First-principles data

alpha-cristobalite SiO2 (101) surface bearing 4.9 F per square nanometre, ligand transfer F* + B(OCH3)3 → OCH3* + BF(OCH3)2, which hands OCH3 to a top Si atom (originally bonded to 3 O and 1 F), 1.63 nm² cell by HSE06-D3(BJ)//r2SCAN+rVV10 (remark: r2SCAN+rVV10 missed its lab check on barriers) -> barrier height measured from the adsorbed state 0.85 eV, transition-state energy relative to the separated reactants 0.47 eV, reverse activation barrier relative to the adsorbed products 0.78 eV, highest overall barrier between any state and a later state, with the desorption step counted 0.85 eV